First-principles data

LAK ΔSCF on r2SCAN geometries predicts that an In atom (neighbours O at 2.03, 2.13, 2.16, 2.22 and 2.29 Å; nearest metal Zn at 3.07 Å; 2.91 Å from the defect) at interstitial H (charge +1; as a hydroxyl; nearest metals Zn at 2.4 Å, Zn at 2.4 Å, In at 2.6 Å, Zn at 2.7 Å and In at 2.9 Å) in a-InGaZnO4 cooled at a rate of 3 × 10¹² K/s (remark: not checked against measurements; a learned potential made the glass; without the cell's charged background, about 0.2 eV higher per unit of positive charge) has a core-level In 3d binding-energy shift (relative to its element's mean in the defect-free film) of 0.26 eV. transition-state theory on rev-vdW-DF2//r2SCAN+rVV10 gives the reaction O-Ru(C5H5)(CO)2* + H2O → O-Ru(OH)(CO)2* + CpH (co-reactant's ligand exchange; following O-H* + RuCpEt(CO)2 → O-Ru(C5H5)(CO)2* + C2H6; the grafted Ru is bonded to one O of the surface) on α-cristobalite SiO2(101) with 4.9 single silanols per nm² (1.63 nm² cell) (remark: r2SCAN+rVV10 missed its lab check on barriers; the products lie above the transition state) a log10 of the rate of crossing the barrier in s⁻¹ (from the gas at 1 Torr, per free site, 100 °C) of -10.5, a log10 of the rate of crossing the barrier in s⁻¹ (from the gas at 1 Torr, per free site, 200 °C) of -7.9, a log10 of the rate of crossing the barrier in s⁻¹ (from the gas at 1 Torr, per free site, 300 °C) of -6.1, a log10 of the rate of crossing the barrier in s⁻¹ (from the gas at 1 Torr, per free site, 400 °C) of -4.9, a log10 of the rate constant of crossing the barrier in s⁻¹ (from the adsorbed state, 100 °C) of -6.8 and a log10 of the rate constant of crossing the barrier in s⁻¹ (from the adsorbed state, 200 °C) of -2.6.